First-principles data

The band of the P-H stretch of PH2 bonded to Si (2 modes per cell) at the reacting site after the step PH3(g) → PH2* + H* (at the two atoms of one dimer (bare Si and bare Ge)) on clean Si(001)-(2×1) surface (lateral cell size 2.4 nm²) was studied in rev-vdW-DF2 (remark: the product may have lower forms), where its mean length of the stretching bonds equals 1.439 Å.

Within rev-vdW-DF2, the band of the Si-O stretch of OH bonded to Hf and Si (mixed with the motion of the slab's own bonds; one mode per cell) at the reacting site after the step O-H* + Hf(NEtMe)4 → O-Hf(NEtMe)3* + HNEtMe on (101) surface of α-cristobalite SiO2 with 4.9 Q³ silanols/nm² (lateral cell size 1.6 nm²) (remark: the product may have lower forms) is found to have a mean length of the stretching bonds of 1.664 Å.